Computed values

PBE0 run on B2NP [P-4m2], at 2 GPa finished: calculated smallest direct gap = 2.104 eV
rVV10 run on rhombohedral ordered Ta0.25Nb0.75S2 [R3m] finished: calculated band gap = 0.0 eV
r2SCAN+D3(BJ)-ATM run on tetragonal CaAuAg3 [I4mm] finished: formation energy = -0.3 eV/atom
HSE06 hybrid DFT run on orthorhombic Cu3Ni3Sn2 [Fmmm] finished: volume = 13 Å³/atom
r2SCAN meta-GGA run on monoclinic ordered AgScS1.5Se0.5 [C2], +2% biaxial strain in the (001) plane finished: energy relative to the unstrained cell = 2.731 meV/atom, mean in-plane stress, positive in tension = 0.896 GPa
PET-MAD-S 1.6 (machine-learned potential) run on monoclinic InGaAl2N3P [Pm] finished: lowest optical phonon at the zone centre (negative if imaginary) = 80.57 cm⁻¹
MS0 run on cubic NaAg2AlF6 [Fm-3m] finished: calculated band gap = 2.6 eV
SCAN run on monoclinic ordered Cs0.25Rb0.25K0.5O [C2] (remark: doubtful) finished: hole mass (harmonic mean over directions) = 6.404 m_e
r2SCAN meta-GGA run on monoclinic Ca2VO3 [C2/m] finished: magnetic moment = 0.0 μB/atom
vdW-DF-cx run on Ba2AlTaO6 [Fm-3m] finished: lowest optical phonon at the zone centre (negative if imaginary) = 143.4 cm⁻¹
DFT (PBEsol) run on trigonal RbNaPtF6 [P312] (remark: doubtful) finished: electron effective mass = 6.27 m_e
DFT (PBEsol) run on NaTlIn2Cl4 [P2/m] finished: volume = 29 Å³/atom